First-principles data

Calculations on CsCuF5 (space group Immm) with PBEsol (remark: doubtful) yield an enthalpy of formation of -1.70 eV/atom.
With r²SCAN, we obtain for monoclinic GaIn$_{4}$BAs$_{6}$ (space group Cm) an enthalpy of formation of -0.19 eV/atom.
With r2SCAN+rVV10, we obtain for Zr2GeTiO8 (space group I-4) an enthalpy of formation of -3.24 eV/atom.
Calculations on Heusler YAu$_{2}$In with mBEEF yield an enthalpy of formation of -0.85 eV/atom.
Calculations on CaAgAs (space group P63mc) with r²SCAN yield an enthalpy of formation of -0.87 eV/atom.
With rev-vdW-DF2, we obtain for orthorhombic Zn$_{4}$SSe$_{2}$Te (space group Amm2) (remark: doubtful: it includes the strain energy of another functional's geometry) an enthalpy of formation of -0.63 eV/atom.
With r²SCAN, we obtain for Ca2V2O7 (space group C2/m) an enthalpy of formation of -3.02 eV/atom. In experiments on Ca2V2O7 (P-1), the formation enthalpy is -3088.6 kJ/mol (298 K).
Calculations on BaCaZnCd (space group F-43m) with vdW-DF-cx yield an enthalpy of formation of -0.25 eV/atom.
With HSE06+D3(BJ), we obtain for Mg2Al2Se3Te2 (space group P-3m1) (remark: doubtful: it includes the strain energy of another functional's geometry) an enthalpy of formation of -1.00 eV/atom.
With r²SCAN, we obtain for monoclinic Ba$_{2}$Y$_{2}$Ag$_{2}$S$_{2}$Te$_{3}$Se (space group Cm) an enthalpy of formation of -1.69 eV/atom.
Calculations on Y6AlGaCN (space group F-43m) with MS-B86bl yield an enthalpy of formation of -0.75 eV/atom.
Calculations on tetragonal Eu$_{4}$Sb$_{2}$O (space group I4/mmm) with HSE06 yield an enthalpy of formation of -1.72 eV/atom.
Calculations on monoclinic BiSb$_{3}$Te$_{6}$ (space group Cm) with r2SCAN+rVV10 (remark: doubtful: it includes the strain energy of another functional's geometry) yield an enthalpy of formation of -0.15 eV/atom.
With TM, we obtain for Sc4GaB3O12 (space group P-1) an enthalpy of formation of -2.65 eV/atom.
Calculations on orthorhombic PbS$_{2}$ (space group Pnnm) with HSE06 yield an enthalpy of formation of -0.30 eV/atom.
Calculations on orthorhombic ScHf$_{3}$N$_{4}$ (space group Cmmm) with r²SCAN yield an enthalpy of formation of -2.01 eV/atom.